First-principles data

We ran DFT-r2SCAN on zinc impurity at the CSL Σ3 (112)[1-10] symmetric tilt boundary in face-centred cubic copper (Γ = 1/0.63 atoms/nm²) (remark: only its sign was checked against measurements) and found that its ΔW_sep per solute atom (Rice-Wang), solute at the most stable site of either fracture surface, negative for embrittlement is -0.23 eV and its W_sep(segregated) − W_sep(clean), solute at the lowest-energy site on either fracture surface is -0.06 J/m2. We ran DFT-PBEsol on Ta at the bcc Mo Σ9 (221)[1-10] symmetric tilt GB (Γ = 1/0.89 atoms/nm²) (remark: only its sign in r2SCAN was checked against measurements) and found that its ΔW_sep per solute atom (Rice-Wang), solute at the most stable site of either fracture surface, negative for embrittlement is 0.29 eV.